With r²SCAN+D3(BJ), we obtain for In3GaTe4 in P3m1 a reciprocal of the direction-averaged inverse hole effective mass of 0.181 m_e.
With r²SCAN, we obtain for RbLuTe2 in P6_3/mmc a reciprocal of the direction-averaged inverse hole effective mass of 0.397 m_e, a Voigt–Reuss–Hill shear modulus of 19.11 GPa, a Young's modulus (Voigt–Reuss–Hill average) of 47.53 GPa, a C11 of 56.88 GPa and a C12 of 19.31 GPa.
Calculations on LiMgFeO3 in Imm2 (-1.5% uniaxial deformation along [001]) with r²SCAN (remark: doubtful) yield a reciprocal of the direction-averaged inverse hole effective mass of 1.465 m_e.
With r²SCAN, we obtain for Zr4PdPtNi2Si4 in Pm a reciprocal of the direction-averaged inverse hole effective mass of 0.769 m_e.
With PBEsol+D3(BJ)+SOC, we obtain for Kr in Fm-3m (biaxially strained by +3% in the (111) plane, cell otherwise fixed) (remark: doubtful) a reciprocal of the direction-averaged inverse hole effective mass of 2.877 m_e.
Calculations on Cs2SnCl2At2 in I4/mmm (P = 2 GPa) with SCAN yield a reciprocal of the direction-averaged inverse hole effective mass of 0.249 m_e.
Calculations on Al4GaNP4 in Imm2 (+2% uniaxial deformation along [001]) with LDA yield a reciprocal of the direction-averaged inverse hole effective mass of 0.417 m_e.
Calculations on rhombohedral KNbO3 in R3m (-4.5% (11-20) biaxial strain) with HSE (remark: doubtful) yield a reciprocal of the direction-averaged inverse hole effective mass of 1.414 m_e.
Calculations on Mg4SSe2Te in Aem2 with BLYP (remark: doubtful) yield a reciprocal of the direction-averaged inverse hole effective mass of 0.736 m_e.
With LDA, we obtain for BaSiP2O8 in C2/m a reciprocal of the direction-averaged inverse hole effective mass of 1.950 m_e.
With r²SCAN, we obtain for Al2NP in Cm a reciprocal of the direction-averaged inverse hole effective mass of 0.436 m_e.
With PBEsol+D3(BJ), we obtain for In2O3 in C2/m (at 10 GPa) a reciprocal of the direction-averaged inverse hole effective mass of 1.188 m_e.
Calculations on SnGeSeTe in P2_1/m with r²SCAN+rVV10 yield a reciprocal of the direction-averaged inverse hole effective mass of 0.263 m_e.
Calculations on Y3AlO6 in R3 (at 9 GPa) with r²SCAN (remark: doubtful) yield a reciprocal of the direction-averaged inverse hole effective mass of 1.318 m_e.
Calculations on BaCa3Zn2N2As2 in Pm with GLLB-SC yield a reciprocal of the direction-averaged inverse hole effective mass of 0.266 m_e.
Calculations on sphalerite-type CdSe (+0.8% (110) biaxial strain) with r²SCAN yield a reciprocal of the direction-averaged inverse hole effective mass of 0.239 m_e, a strain energy of 0.702 meV atom⁻¹ and an average in-plane stress (tensile positive) of 0.620 GPa. Experimentally, unstrained CdSe (P63mc) has a hole mass of 0.6 m_e (density-of-states).
Calculations on N in P6_3/mmc (biaxially strained by +2% in the (0001) plane, cell otherwise fixed) with rev-vdW-DF2 (remark: doubtful) yield a reciprocal of the direction-averaged inverse hole effective mass of 3.416 m_e.
With LDA, we obtain for monoclinic YNbO4 a reciprocal of the direction-averaged inverse hole effective mass of 1.711 m_e.
With LDA, we obtain for BaHfN2O8 in P-3m1 (remark: doubtful) a reciprocal of the direction-averaged inverse hole effective mass of 2.479 m_e.
With r²SCAN, we obtain for MgCd3Te4 in R3m a reciprocal of the direction-averaged inverse hole effective mass of 0.274 m_e.
Calculations on AgCNSe in Pnnm (using the AgCNS cell parameters) with GGA-PBEsol yield a reciprocal of the direction-averaged inverse hole effective mass of 0.608 m_e and a median optical transition energy E_med of 5.377 eV.
With GGA-PBEsol, we obtain for Mg2NiO3 in Immm (remark: doubtful) a reciprocal of the direction-averaged inverse hole effective mass of 1.472 m_e.
Calculations on Cs2ThI6 in Fm-3m with r²SCAN (remark: doubtful) yield a reciprocal of the direction-averaged inverse hole effective mass of 1.077 m_e.
Calculations on C14H12F12I2N2 in P-1 with SCAN+rVV10 (remark: doubtful) yield a reciprocal of the direction-averaged inverse hole effective mass of 6.140 m_e.
With GGA-PBEsol, we obtain for MgHgCd2Te4 in R3m (on the lattice of MgHgZn2Te4) a reciprocal of the direction-averaged inverse hole effective mass of 0.149 m_e.
Calculations on WMo3S6Se2 in Imm2 with r²SCAN+rVV10 yield a reciprocal of the direction-averaged inverse hole effective mass of 0.780 m_e.
Calculations on Hf2CN4 in P-3m1 (+1% (0001) biaxial strain) with GGA-PBEsol yield a reciprocal of the direction-averaged inverse hole effective mass of 1.199 m_e, a strain energy of 2.259 meV atom⁻¹ and an average in-plane stress (tensile positive) of 3.127 GPa.
Calculations on SrS3 in Aea2 (biaxially strained by +2.4% in the (001) plane, cell otherwise fixed) with LDA yield a reciprocal of the direction-averaged inverse hole effective mass of 0.618 m_e, a strain energy of 8.075 meV atom⁻¹ and an average in-plane stress (tensile positive) of 2.199 GPa.
Calculations on HfO2 in Pmn2_1 (+2.25% shear, axes [100] and [010]) with LDA (remark: doubtful) yield a reciprocal of the direction-averaged inverse hole effective mass of 3.327 m_e.
With r²SCAN+D4, we obtain for C6H13ClN2 in Cmc2_1 (P = 2 GPa) (remark: doubtful) a reciprocal of the direction-averaged inverse hole effective mass of 5.799 m_e.
With GGA-PBEsol, we obtain for Ba2AlNbO6 in Fm-3m (+1% (111) biaxial strain) (remark: doubtful: the result may have an error that comes from the set-up or the analysis) a reciprocal of the direction-averaged inverse hole effective mass of 1.271 m_e.
With WC, we obtain for LaYAl2O6 in P-3m1 a reciprocal of the direction-averaged inverse hole effective mass of 1.679 m_e.